Computed values

Crystal	Symmetry	Case	Theory	Remark	Calculated band gap [eV]
Mg2AgAlSe4 (magnesium silver aluminum selenide)	I-42m	-	HSE	-	2.89
Sn3Ge5C2	Imm2	-	MS-B86bl	-	0.00
Sn4RuP4 (tin ruthenium phosphide)	P1	-	GGA-PBEsol	-	0.47
Ca4CoNi3O4 (calcium cobalt nickel oxide)	Fmmm	-	PBEsol+DMFT	-	0.47
Sr2MnO3F	P4/nmm	-	HSE12s	not the ground state; doubtful	1.82
MgAl2Se4 (magnesium aluminum selenide)	R-3m	-	HLE17	-	1.83
Sc-Ir-Rh compound Sc4Ir2Rh	R-3m	(0001) surface, d_slab = 21.9 Å	HSE12s	-	0.00
Ti2NbSb (titanium niobium antimonide)	P4/mmm	(110) surface, d_slab = 4.9 Å	HSE	-	0.00
La2AuZnSi2 (lanthanum gold zinc silicide)	P-6m2	(11-20) surface, d_slab = 4.3 Å	r²SCAN	-	0.00
Hf3ZrO (hafnium zirconium oxide)	Pm-3m	-	HSE	-	0.00
CaNiGe (calcium nickel germanide)	P4/nmm	(100) surface, d_slab = 10.3 Å	HSE	-	0.00
Hf-Ru-Ni compound Hf3Ru2Ni	P4/mmm	(110) surface, d_slab = 4.5 Å	HSE	-	0.00